Ca₄SiGe₃ (Cm) was studied in DFT-r2SCAN, where its volume equals 24.4 Å³ per atom.
C₁₆H₁₀HgN₄O₂ (P1̄) was studied in N12, where its mean electron mass equals 1.25 electron masses.